Relaxed structures from a DFT study of MgAl2O4 (Fd-3m); in shear on (111) along [11-2]

They can include metastable forms, forms that only their symmetry keeps from distorting, and reference structures, such as a clean host or a free molecule. Many lattices were held, and may come from another functional.

The crystal (MgAl2O4), relaxed in r2SCAN with its shear strain held at 1.4% and its other strains free:
{"group": "C2/m", "cell": {"a": 9.847, "b": 5.726, "c": 5.744, "beta": 125.56}, "sites": [["Al", "2a", 0, 0, 0], ["Al", "2c", 0, 0, 0.5], ["Al", "4f", 0.25, 0.25, 0.5], ["Mg", "4i", 0.1254, 0.5, 0.8758], ["O", "4i", 0.2374, 0, 0.709], ["O", "4i", 0.2375, 0, 0.2656], ["O", "8j", 0.0125, 0.222, 0.2625]]}

The crystal (MgAl2O4), relaxed in r2SCAN with its shear strain held at 3.5% and its other strains free:
{"group": "C2/m", "cell": {"a": 9.783, "b": 5.747, "c": 5.795, "beta": 126.05}, "sites": [["Al", "2a", 0, 0, 0], ["Al", "2c", 0, 0, 0.5], ["Al", "4f", 0.25, 0.25, 0.5], ["Mg", "4i", 0.1261, 0.5, 0.8769], ["O", "4i", 0.2389, 0, 0.7087], ["O", "4i", 0.2391, 0, 0.2688], ["O", "8j", 0.0107, 0.2206, 0.2607]]}

The crystal (MgAl2O4), relaxed in r2SCAN with its shear strain held at 7% and its other strains free:
{"group": "C2/m", "cell": {"a": 9.682, "b": 5.785, "c": 5.878, "beta": 126.93}, "sites": [["Al", "2a", 0, 0, 0], ["Al", "2c", 0, 0, 0.5], ["Al", "4f", 0.25, 0.25, 0.5], ["Mg", "4i", 0.1275, 0.5, 0.8787], ["O", "4i", 0.2418, 0, 0.7084], ["O", "4i", 0.2419, 0, 0.2745], ["O", "8j", 0.0073, 0.2181, 0.2574]]}

The crystal (MgAl2O4), relaxed in r2SCAN with its shear strain held at 10.5% and its other strains free:
{"group": "C2/m", "cell": {"a": 9.589, "b": 5.822, "c": 5.961, "beta": 127.9}, "sites": [["Al", "2a", 0, 0, 0], ["Al", "2c", 0, 0, 0.5], ["Al", "4f", 0.25, 0.25, 0.5], ["Mg", "4i", 0.1292, 0.5, 0.8806], ["O", "4i", 0.245, 0, 0.7083], ["O", "4i", 0.2451, 0, 0.2807], ["O", "8j", 0.0035, 0.2157, 0.2538]]}

The crystal (MgAl2O4), relaxed in r2SCAN with its shear strain held at 14% and its other strains free:
{"group": "C2/m", "cell": {"a": 9.504, "b": 5.858, "c": 6.043, "beta": 128.94}, "sites": [["Al", "2a", 0, 0, 0], ["Al", "2c", 0, 0, 0.5], ["Al", "4f", 0.25, 0.25, 0.5], ["Mg", "4i", 0.1316, 0.5, 0.8829], ["O", "4i", 0.2485, 0, 0.2873], ["O", "4i", 0.2486, 0, 0.7085], ["O", "8j", 0.0009, 0.2132, 0.7506]]}

The crystal (MgAl2O4), relaxed in r2SCAN with its shear strain held at 17.5% and its other strains free:
{"group": "C2/m", "cell": {"a": 9.427, "b": 5.89, "c": 6.125, "beta": 130.02}, "sites": [["Al", "2a", 0, 0, 0], ["Al", "2c", 0, 0, 0.5], ["Al", "4f", 0.25, 0.25, 0.5], ["Mg", "4i", 0.1349, 0.5, 0.8861], ["O", "4i", 0.2479, 0.5, 0.2913], ["O", "4i", 0.2479, 0.5, 0.7057], ["O", "8j", 0.0058, 0.2108, 0.7555]]}

The crystal (MgAl2O4), relaxed in r2SCAN with its shear strain held at 21% and its other strains free:
{"group": "C2/m", "cell": {"a": 9.361, "b": 5.914, "c": 6.209, "beta": 131.13}, "sites": [["Al", "2a", 0, 0, 0], ["Al", "2c", 0, 0, 0.5], ["Al", "4f", 0.25, 0.25, 0.5], ["Mg", "4i", 0.1397, 0.5, 0.8907], ["O", "4i", 0.2443, 0.5, 0.291], ["O", "4i", 0.2444, 0.5, 0.6989], ["O", "8j", 0.0111, 0.2087, 0.7609]]}

The crystal (MgAl2O4), relaxed in r2SCAN with its shear strain held at 24.5% and its other strains free:
{"group": "C2/m", "cell": {"a": 9.309, "b": 5.928, "c": 6.298, "beta": 132.25}, "sites": [["Al", "2a", 0, 0, 0], ["Al", "2c", 0, 0, 0.5], ["Al", "4f", 0.25, 0.25, 0.5], ["Mg", "4i", 0.1461, 0.5, 0.8969], ["O", "4i", 0.241, 0.5, 0.2908], ["O", "4i", 0.2411, 0.5, 0.6923], ["O", "8j", 0.0168, 0.2069, 0.7665]]}

The crystal (MgAl2O4), relaxed in r2SCAN with its shear strain held at 28% and its other strains free:
{"group": "C2/m", "cell": {"a": 9.274, "b": 5.933, "c": 6.394, "beta": 133.37}, "sites": [["Al", "2a", 0, 0, 0], ["Al", "2c", 0, 0, 0.5], ["Al", "4f", 0.25, 0.25, 0.5], ["Mg", "4i", 0.1534, 0.5, 0.9039], ["O", "4i", 0.2379, 0.5, 0.2904], ["O", "4i", 0.2381, 0.5, 0.6863], ["O", "8j", 0.0222, 0.2053, 0.7719]]}

The crystal (MgAl2O4), relaxed in r2SCAN with its shear strain held at 31.5% and its other strains free:
{"group": "C2/m", "cell": {"a": 9.254, "b": 5.943, "c": 6.495, "beta": 134.49}, "sites": [["Al", "2a", 0, 0, 0], ["Al", "2c", 0, 0, 0.5], ["Al", "4f", 0.25, 0.25, 0.5], ["Mg", "4i", 0.1584, 0.5, 0.9086], ["O", "4i", 0.2348, 0.5, 0.2894], ["O", "4i", 0.2349, 0.5, 0.6807], ["O", "8j", 0.0266, 0.2038, 0.7764]]}

The crystal (MgAl2O4), relaxed in r2SCAN with its shear strain held at 35% and its other strains free:
{"group": "C2/m", "cell": {"a": 9.233, "b": 5.955, "c": 6.468, "beta": 134.37}, "sites": [["Al", "2b", 0, 0.5, 0], ["Al", "2c", 0, 0, 0.5], ["Al", "4e", 0.25, 0.25, 0], ["Mg", "4i", 0.2498, 0.5, 0.5884], ["O", "4i", 0.0563, 0, 0.8245], ["O", "4i", 0.0566, 0.5, 0.7883], ["O", "8j", 0.2499, 0.2976, 0.2804]]}

The crystal (MgAl2O4), relaxed in r2SCAN with its shear strain held at 38.5% and its other strains free:
{"group": "C2/m", "cell": {"a": 9.211, "b": 5.966, "c": 6.349, "beta": 133.19}, "sites": [["Al", "2b", 0, 0.5, 0], ["Al", "2c", 0, 0, 0.5], ["Al", "4e", 0.25, 0.25, 0], ["Mg", "4i", 0.249, 0.5, 0.5858], ["O", "4i", 0.0577, 0, 0.8286], ["O", "4i", 0.0591, 0.5, 0.7878], ["O", "8j", 0.2495, 0.2988, 0.2833]]}

The crystal (MgAl2O4), relaxed in r2SCAN with its shear strain held at 42% and its other strains free:
{"group": "C2/m", "cell": {"a": 9.199, "b": 5.98, "c": 6.241, "beta": 131.98}, "sites": [["Al", "2b", 0, 0.5, 0], ["Al", "2c", 0, 0, 0.5], ["Al", "4e", 0.25, 0.25, 0], ["Mg", "4i", 0.248, 0.5, 0.5843], ["O", "4i", 0.0586, 0, 0.8319], ["O", "4i", 0.0617, 0.5, 0.7876], ["O", "8j", 0.2489, 0.2998, 0.2853]]}

The crystal (MgAl2O4), relaxed in r2SCAN with its shear strain held at 45.5% and its other strains free:
{"group": "C2/m", "cell": {"a": 9.198, "b": 5.987, "c": 6.149, "beta": 130.71}, "sites": [["Al", "2b", 0, 0.5, 0], ["Al", "2c", 0, 0, 0.5], ["Al", "4e", 0.25, 0.25, 0], ["Mg", "4i", 0.2465, 0.5, 0.5818], ["O", "4i", 0.0597, 0, 0.8344], ["O", "4i", 0.0648, 0.5, 0.7883], ["O", "8j", 0.2476, 0.3004, 0.2863]]}

The crystal (MgAl2O4), relaxed in r2SCAN with its shear strain held at 52.5% and its other strains free:
{"group": "C2/m", "cell": {"a": 9.144, "b": 5.986, "c": 6.004, "beta": 127.41}, "sites": [["Al", "2b", 0, 0.5, 0], ["Al", "2c", 0, 0, 0.5], ["Al", "4e", 0.25, 0.25, 0], ["Mg", "4i", 0.2252, 0.5, 0.5641], ["O", "4i", 0.0644, 0, 0.8325], ["O", "4i", 0.0752, 0.5, 0.7865], ["O", "8j", 0.2256, 0.2992, 0.2698]]}

The crystal (MgAl2O4), relaxed in r2SCAN with its shear strain held at 50.75% and its other strains free:
{"group": "C2/m", "cell": {"a": 9.143, "b": 6.001, "c": 6.027, "beta": 128.22}, "sites": [["Al", "2b", 0, 0.5, 0], ["Al", "2c", 0, 0, 0.5], ["Al", "4e", 0.25, 0.25, 0], ["Mg", "4i", 0.2334, 0.5, 0.5709], ["O", "4i", 0.061, 0, 0.8327], ["O", "4i", 0.0728, 0.5, 0.7877], ["O", "8j", 0.2335, 0.3005, 0.2761]]}

The crystal (MgAl2O4), relaxed in r2SCAN with its shear strain held at 49% and its other strains free:
{"group": "C2/m", "cell": {"a": 9.169, "b": 5.996, "c": 6.065, "beta": 129.13}, "sites": [["Al", "2b", 0, 0.5, 0], ["Al", "2c", 0, 0, 0.5], ["Al", "4e", 0.25, 0.25, 0], ["Mg", "4i", 0.2389, 0.5, 0.5749], ["O", "4i", 0.0605, 0, 0.8338], ["O", "4i", 0.0696, 0.5, 0.7881], ["O", "8j", 0.2401, 0.3007, 0.2812]]}

The crystal (MgAl2O4), relaxed in PBEsol with its shear strain held at 1.4% and its other strains free:
{"group": "C2/m", "cell": {"a": 9.882, "b": 5.747, "c": 5.765, "beta": 125.56}, "sites": [["Al", "2a", 0, 0, 0], ["Al", "2c", 0, 0, 0.5], ["Al", "4f", 0.25, 0.25, 0.5], ["Mg", "4i", 0.1254, 0.5, 0.8757], ["O", "4i", 0.2375, 0, 0.7092], ["O", "4i", 0.2375, 0, 0.2656], ["O", "8j", 0.0124, 0.222, 0.2624]]}

The crystal (MgAl2O4), relaxed in PBEsol with its shear strain held at 3.5% and its other strains free:
{"group": "C2/m", "cell": {"a": 9.818, "b": 5.769, "c": 5.815, "beta": 126.05}, "sites": [["Al", "2a", 0, 0, 0], ["Al", "2c", 0, 0, 0.5], ["Al", "4f", 0.25, 0.25, 0.5], ["Mg", "4i", 0.1261, 0.5, 0.8768], ["O", "4i", 0.2391, 0, 0.7089], ["O", "4i", 0.2392, 0, 0.269], ["O", "8j", 0.0106, 0.2205, 0.2606]]}

The crystal (MgAl2O4), relaxed in PBEsol with its shear strain held at 7% and its other strains free:
{"group": "C2/m", "cell": {"a": 9.716, "b": 5.807, "c": 5.898, "beta": 126.94}, "sites": [["Al", "2a", 0, 0, 0], ["Al", "2c", 0, 0, 0.5], ["Al", "4f", 0.25, 0.25, 0.5], ["Mg", "4i", 0.1274, 0.5, 0.8785], ["O", "4i", 0.2421, 0, 0.7086], ["O", "4i", 0.2422, 0, 0.2748], ["O", "8j", 0.0071, 0.218, 0.2573]]}

The crystal (MgAl2O4), relaxed in PBEsol with its shear strain held at 10.5% and its other strains free:
{"group": "C2/m", "cell": {"a": 9.623, "b": 5.844, "c": 5.981, "beta": 127.91}, "sites": [["Al", "2a", 0, 0, 0], ["Al", "2c", 0, 0, 0.5], ["Al", "4f", 0.25, 0.25, 0.5], ["Mg", "4i", 0.1291, 0.5, 0.8804], ["O", "4i", 0.2454, 0, 0.7087], ["O", "4i", 0.2455, 0, 0.2812], ["O", "8j", 0.0032, 0.2155, 0.2534]]}

The crystal (MgAl2O4), relaxed in PBEsol with its shear strain held at 14% and its other strains free:
{"group": "C2/m", "cell": {"a": 9.536, "b": 5.881, "c": 6.062, "beta": 128.95}, "sites": [["Al", "2a", 0, 0, 0], ["Al", "2c", 0, 0, 0.5], ["Al", "4f", 0.25, 0.25, 0.5], ["Mg", "4i", 0.1314, 0.5, 0.8827], ["O", "4i", 0.249, 0, 0.288], ["O", "4i", 0.2491, 0, 0.7089], ["O", "8j", 0.0013, 0.2129, 0.751]]}

The crystal (MgAl2O4), relaxed in PBEsol with its shear strain held at 17.5% and its other strains free:
{"group": "C2/m", "cell": {"a": 9.457, "b": 5.914, "c": 6.144, "beta": 130.03}, "sites": [["Al", "2a", 0, 0, 0], ["Al", "2c", 0, 0, 0.5], ["Al", "4f", 0.25, 0.25, 0.5], ["Mg", "4i", 0.1346, 0.5, 0.8858], ["O", "4i", 0.2472, 0.5, 0.2907], ["O", "4i", 0.2473, 0.5, 0.705], ["O", "8j", 0.0062, 0.2104, 0.756]]}

The crystal (MgAl2O4), relaxed in PBEsol with its shear strain held at 21% and its other strains free:
{"group": "C2/m", "cell": {"a": 9.389, "b": 5.938, "c": 6.228, "beta": 131.13}, "sites": [["Al", "2a", 0, 0, 0], ["Al", "2c", 0, 0, 0.5], ["Al", "4f", 0.25, 0.25, 0.5], ["Mg", "4i", 0.1393, 0.5, 0.8902], ["O", "4i", 0.2435, 0.5, 0.2903], ["O", "4i", 0.2436, 0.5, 0.698], ["O", "8j", 0.0116, 0.2083, 0.7614]]}

The crystal (MgAl2O4), relaxed in PBEsol with its shear strain held at 24.5% and its other strains free:
{"group": "C2/m", "cell": {"a": 9.335, "b": 5.953, "c": 6.316, "beta": 132.26}, "sites": [["Al", "2a", 0, 0, 0], ["Al", "2c", 0, 0, 0.5], ["Al", "4f", 0.25, 0.25, 0.5], ["Mg", "4i", 0.1454, 0.5, 0.8962], ["O", "4i", 0.2401, 0.5, 0.2899], ["O", "4i", 0.2402, 0.5, 0.6913], ["O", "8j", 0.0172, 0.2064, 0.767]]}

The crystal (MgAl2O4), relaxed in PBEsol with its shear strain held at 28% and its other strains free:
{"group": "C2/m", "cell": {"a": 9.298, "b": 5.962, "c": 6.411, "beta": 133.38}, "sites": [["Al", "2a", 0, 0, 0], ["Al", "2c", 0, 0, 0.5], ["Al", "4f", 0.25, 0.25, 0.5], ["Mg", "4i", 0.1517, 0.5, 0.9022], ["O", "4i", 0.2368, 0.5, 0.2893], ["O", "4i", 0.237, 0.5, 0.6852], ["O", "8j", 0.0225, 0.2048, 0.7722]]}

The crystal (MgAl2O4), relaxed in PBEsol with its shear strain held at 31.5% and its other strains free:
{"group": "C2/m", "cell": {"a": 9.275, "b": 5.972, "c": 6.511, "beta": 134.51}, "sites": [["Al", "2a", 0, 0, 0], ["Al", "2c", 0, 0, 0.5], ["Al", "4f", 0.25, 0.25, 0.5], ["Mg", "4i", 0.1564, 0.5, 0.9066], ["O", "4i", 0.2336, 0.5, 0.2881], ["O", "4i", 0.2336, 0.5, 0.6793], ["O", "8j", 0.0271, 0.2032, 0.777]]}

The crystal (MgAl2O4), relaxed in PBEsol with its shear strain held at 35% and its other strains free:
{"group": "C2/m", "cell": {"a": 9.255, "b": 5.983, "c": 6.482, "beta": 134.35}, "sites": [["Al", "2b", 0, 0.5, 0], ["Al", "2c", 0, 0, 0.5], ["Al", "4e", 0.25, 0.25, 0], ["Mg", "4i", 0.2497, 0.5, 0.5902], ["O", "4i", 0.0562, 0, 0.8258], ["O", "4i", 0.0566, 0.5, 0.7869], ["O", "8j", 0.2499, 0.2982, 0.2808]]}

The crystal (MgAl2O4), relaxed in PBEsol with its shear strain held at 38.5% and its other strains free:
{"group": "C2/m", "cell": {"a": 9.231, "b": 5.995, "c": 6.361, "beta": 133.17}, "sites": [["Al", "2b", 0, 0.5, 0], ["Al", "2c", 0, 0, 0.5], ["Al", "4e", 0.25, 0.25, 0], ["Mg", "4i", 0.249, 0.5, 0.5877], ["O", "4i", 0.0576, 0, 0.83], ["O", "4i", 0.059, 0.5, 0.7863], ["O", "8j", 0.2495, 0.2994, 0.2838]]}

The crystal (MgAl2O4), relaxed in PBEsol with its shear strain held at 42% and its other strains free:
{"group": "C2/m", "cell": {"a": 9.219, "b": 6.007, "c": 6.253, "beta": 131.95}, "sites": [["Al", "2b", 0, 0.5, 0], ["Al", "2c", 0, 0, 0.5], ["Al", "4e", 0.25, 0.25, 0], ["Mg", "4i", 0.248, 0.5, 0.5863], ["O", "4i", 0.0587, 0, 0.8334], ["O", "4i", 0.0617, 0.5, 0.7861], ["O", "8j", 0.2489, 0.3005, 0.2859]]}

The crystal (MgAl2O4), relaxed in PBEsol with its shear strain held at 45.5% and its other strains free:
{"group": "C2/m", "cell": {"a": 9.208, "b": 6.015, "c": 6.16, "beta": 130.61}, "sites": [["Al", "2b", 0, 0.5, 0], ["Al", "2c", 0, 0, 0.5], ["Al", "4e", 0.25, 0.25, 0], ["Mg", "4i", 0.2454, 0.5, 0.5826], ["O", "4i", 0.0595, 0, 0.8351], ["O", "4i", 0.0654, 0.5, 0.7868], ["O", "8j", 0.2462, 0.3011, 0.2857]]}

The crystal (MgAl2O4), relaxed in PBEsol with its shear strain held at 52.5% and its other strains free:
{"group": "C2/m", "cell": {"a": 9.155, "b": 6.011, "c": 6.015, "beta": 127.31}, "sites": [["Al", "2b", 0, 0.5, 0], ["Al", "2c", 0, 0, 0.5], ["Al", "4e", 0.25, 0.25, 0], ["Mg", "4i", 0.2247, 0.5, 0.5651], ["O", "4i", 0.0636, 0, 0.8335], ["O", "4i", 0.0757, 0.5, 0.785], ["O", "8j", 0.2248, 0.2997, 0.2698]]}

The crystal (MgAl2O4), relaxed in PBEsol with its shear strain held at 50.75% and its other strains free:
{"group": "C2/m", "cell": {"a": 9.159, "b": 6.025, "c": 6.037, "beta": 128.17}, "sites": [["Al", "2b", 0, 0.5, 0], ["Al", "2c", 0, 0, 0.5], ["Al", "4e", 0.25, 0.25, 0], ["Mg", "4i", 0.2328, 0.5, 0.5721], ["O", "4i", 0.061, 0, 0.8342], ["O", "4i", 0.0725, 0.5, 0.7857], ["O", "8j", 0.2332, 0.3011, 0.2765]]}

The crystal (MgAl2O4), relaxed in PBEsol with its shear strain held at 49% and its other strains free:
{"group": "C2/m", "cell": {"a": 9.186, "b": 6.022, "c": 6.076, "beta": 129.08}, "sites": [["Al", "2b", 0, 0.5, 0], ["Al", "2c", 0, 0, 0.5], ["Al", "4e", 0.25, 0.25, 0], ["Mg", "4i", 0.2384, 0.5, 0.5765], ["O", "4i", 0.0604, 0, 0.8352], ["O", "4i", 0.0695, 0.5, 0.7863], ["O", "8j", 0.2396, 0.3014, 0.2815]]}

The crystal (MgAl2O4), relaxed in RPBE with the lattice free:
{"group": "Fd-3m", "origin": 2, "cell": {"a": 8.226}, "sites": [["Al", "16d", 0, 0, 0.5], ["Mg", "8a", 0.125, 0.125, 0.125], ["O", "32e", 0.0136, 0.0136, 0.7364]]}

The crystal (MgAl2O4), relaxed in RPBE with its shear strain held at 1.4% and its other strains free:
{"group": "C2/m", "cell": {"a": 10.028, "b": 5.832, "c": 5.85, "beta": 125.56}, "sites": [["Al", "2a", 0, 0, 0], ["Al", "2c", 0, 0, 0.5], ["Al", "4f", 0.25, 0.25, 0.5], ["Mg", "4i", 0.1254, 0.5, 0.8757], ["O", "4i", 0.2373, 0, 0.7089], ["O", "4i", 0.2373, 0, 0.2655], ["O", "8j", 0.0126, 0.222, 0.2626]]}

The crystal (MgAl2O4), relaxed in RPBE with its shear strain held at 3.5% and its other strains free:
{"group": "C2/m", "cell": {"a": 9.963, "b": 5.854, "c": 5.901, "beta": 126.05}, "sites": [["Al", "2a", 0, 0, 0], ["Al", "2c", 0, 0, 0.5], ["Al", "4f", 0.25, 0.25, 0.5], ["Mg", "4i", 0.126, 0.5, 0.8766], ["O", "4i", 0.2386, 0, 0.7086], ["O", "4i", 0.2388, 0, 0.2683], ["O", "8j", 0.011, 0.2207, 0.261]]}

The crystal (MgAl2O4), relaxed in RPBE with its shear strain held at 7% and its other strains free:
{"group": "C2/m", "cell": {"a": 9.862, "b": 5.893, "c": 5.987, "beta": 126.93}, "sites": [["Al", "2a", 0, 0, 0], ["Al", "2c", 0, 0, 0.5], ["Al", "4f", 0.25, 0.25, 0.5], ["Mg", "4i", 0.1272, 0.5, 0.8783], ["O", "4i", 0.2413, 0, 0.7083], ["O", "4i", 0.2414, 0, 0.2735], ["O", "8j", 0.0079, 0.2185, 0.258]]}

The crystal (MgAl2O4), relaxed in RPBE with its shear strain held at 10.5% and its other strains free:
{"group": "C2/m", "cell": {"a": 9.77, "b": 5.932, "c": 6.073, "beta": 127.9}, "sites": [["Al", "2a", 0, 0, 0], ["Al", "2c", 0, 0, 0.5], ["Al", "4f", 0.25, 0.25, 0.5], ["Mg", "4i", 0.1288, 0.5, 0.8801], ["O", "4i", 0.2443, 0, 0.7082], ["O", "4i", 0.2443, 0, 0.2792], ["O", "8j", 0.0043, 0.2162, 0.2545]]}

The crystal (MgAl2O4), relaxed in RPBE with its shear strain held at 14% and its other strains free:
{"group": "C2/m", "cell": {"a": 9.686, "b": 5.969, "c": 6.158, "beta": 128.93}, "sites": [["Al", "2a", 0, 0, 0], ["Al", "2c", 0, 0, 0.5], ["Al", "4f", 0.25, 0.25, 0.5], ["Mg", "4i", 0.1309, 0.5, 0.8822], ["O", "4i", 0.2475, 0, 0.2854], ["O", "4i", 0.2476, 0, 0.7083], ["O", "8j", 0.0002, 0.2139, 0.2505]]}

The crystal (MgAl2O4), relaxed in RPBE with its shear strain held at 17.5% and its other strains free:
{"group": "C2/m", "cell": {"a": 9.611, "b": 6.003, "c": 6.244, "beta": 130.0}, "sites": [["Al", "2a", 0, 0, 0], ["Al", "2c", 0, 0, 0.5], ["Al", "4f", 0.25, 0.25, 0.5], ["Mg", "4i", 0.1339, 0.5, 0.8851], ["O", "4i", 0.2491, 0.5, 0.2915], ["O", "4i", 0.2492, 0.5, 0.708], ["O", "8j", 0.0044, 0.2117, 0.7541]]}

The crystal (MgAl2O4), relaxed in RPBE with its shear strain held at 21% and its other strains free:
{"group": "C2/m", "cell": {"a": 9.547, "b": 6.029, "c": 6.332, "beta": 131.11}, "sites": [["Al", "2a", 0, 0, 0], ["Al", "2c", 0, 0, 0.5], ["Al", "4f", 0.25, 0.25, 0.5], ["Mg", "4i", 0.1382, 0.5, 0.8891], ["O", "4i", 0.2457, 0.5, 0.2914], ["O", "4i", 0.2458, 0.5, 0.7013], ["O", "8j", 0.0095, 0.2097, 0.7593]]}

The crystal (MgAl2O4), relaxed in RPBE with its shear strain held at 24.5% and its other strains free:
{"group": "C2/m", "cell": {"a": 9.497, "b": 6.046, "c": 6.424, "beta": 132.22}, "sites": [["Al", "2a", 0, 0, 0], ["Al", "2c", 0, 0, 0.5], ["Al", "4f", 0.25, 0.25, 0.5], ["Mg", "4i", 0.144, 0.5, 0.8948], ["O", "4i", 0.2425, 0.5, 0.2913], ["O", "4i", 0.2427, 0.5, 0.695], ["O", "8j", 0.0149, 0.208, 0.7646]]}

The crystal (MgAl2O4), relaxed in RPBE with its shear strain held at 28% and its other strains free:
{"group": "C2/m", "cell": {"a": 9.465, "b": 6.054, "c": 6.523, "beta": 133.35}, "sites": [["Al", "2a", 0, 0, 0], ["Al", "2c", 0, 0, 0.5], ["Al", "4f", 0.25, 0.25, 0.5], ["Mg", "4i", 0.1509, 0.5, 0.9014], ["O", "4i", 0.2396, 0.5, 0.2912], ["O", "4i", 0.2398, 0.5, 0.689], ["O", "8j", 0.0202, 0.2065, 0.7699]]}

The crystal (MgAl2O4), relaxed in RPBE with its shear strain held at 31.5% and its other strains free:
{"group": "C2/m", "cell": {"a": 9.451, "b": 6.06, "c": 6.63, "beta": 134.46}, "sites": [["Al", "2a", 0, 0, 0], ["Al", "2c", 0, 0, 0.5], ["Al", "4f", 0.25, 0.25, 0.5], ["Mg", "4i", 0.1568, 0.5, 0.907], ["O", "4i", 0.2368, 0.5, 0.2907], ["O", "4i", 0.237, 0.5, 0.6835], ["O", "8j", 0.0248, 0.2052, 0.7746]]}

The crystal (MgAl2O4), relaxed in RPBE with its shear strain held at 35% and its other strains free:
{"group": "C2/m", "cell": {"a": 9.436, "b": 6.07, "c": 6.615, "beta": 134.41}, "sites": [["Al", "2b", 0, 0.5, 0], ["Al", "2c", 0, 0, 0.5], ["Al", "4e", 0.25, 0.25, 0], ["Mg", "4i", 0.2497, 0.5, 0.5893], ["O", "4i", 0.0556, 0, 0.8214], ["O", "4i", 0.056, 0.5, 0.79], ["O", "8j", 0.2499, 0.296, 0.2786]]}

The crystal (MgAl2O4), relaxed in RPBE with its shear strain held at 38.5% and its other strains free:
{"group": "C2/m", "cell": {"a": 9.421, "b": 6.078, "c": 6.497, "beta": 133.26}, "sites": [["Al", "2b", 0, 0.5, 0], ["Al", "2c", 0, 0, 0.5], ["Al", "4e", 0.25, 0.25, 0], ["Mg", "4i", 0.2492, 0.5, 0.5859], ["O", "4i", 0.0572, 0, 0.8253], ["O", "4i", 0.0585, 0.5, 0.79], ["O", "8j", 0.2495, 0.2969, 0.2816]]}

The crystal (MgAl2O4), relaxed in RPBE with its shear strain held at 42% and its other strains free:
{"group": "C2/m", "cell": {"a": 9.42, "b": 6.084, "c": 6.394, "beta": 132.08}, "sites": [["Al", "2b", 0, 0.5, 0], ["Al", "2c", 0, 0, 0.5], ["Al", "4e", 0.25, 0.25, 0], ["Mg", "4i", 0.2484, 0.5, 0.5833], ["O", "4i", 0.0583, 0, 0.8283], ["O", "4i", 0.061, 0.5, 0.7903], ["O", "8j", 0.249, 0.2976, 0.2838]]}

The crystal (MgAl2O4), relaxed in RPBE with its shear strain held at 45.5% and its other strains free:
{"group": "C2/m", "cell": {"a": 9.427, "b": 6.09, "c": 6.304, "beta": 130.86}, "sites": [["Al", "2b", 0, 0.5, 0], ["Al", "2c", 0, 0, 0.5], ["Al", "4e", 0.25, 0.25, 0], ["Mg", "4i", 0.2472, 0.5, 0.5804], ["O", "4i", 0.0595, 0, 0.8307], ["O", "4i", 0.0642, 0.5, 0.7914], ["O", "8j", 0.2479, 0.298, 0.2851]]}

The crystal (MgAl2O4), relaxed in RPBE with its shear strain held at 52.5% and its other strains free:
{"group": "C2/m", "cell": {"a": 9.407, "b": 6.09, "c": 6.159, "beta": 127.84}, "sites": [["Al", "2b", 0, 0.5, 0], ["Al", "2c", 0, 0, 0.5], ["Al", "4e", 0.25, 0.25, 0], ["Mg", "4i", 0.2292, 0.5, 0.5638], ["O", "4i", 0.0638, 0, 0.8298], ["O", "4i", 0.073, 0.5, 0.7899], ["O", "8j", 0.2292, 0.2969, 0.2713]]}

The crystal (MgAl2O4), relaxed in RPBE with its shear strain held at 49% and its other strains free:
{"group": "C2/m", "cell": {"a": 9.424, "b": 6.096, "c": 6.224, "beta": 129.46}, "sites": [["Al", "2b", 0, 0.5, 0], ["Al", "2c", 0, 0, 0.5], ["Al", "4e", 0.25, 0.25, 0], ["Mg", "4i", 0.2416, 0.5, 0.5745], ["O", "4i", 0.0607, 0, 0.831], ["O", "4i", 0.0679, 0.5, 0.7914], ["O", "8j", 0.2422, 0.298, 0.2816]]}
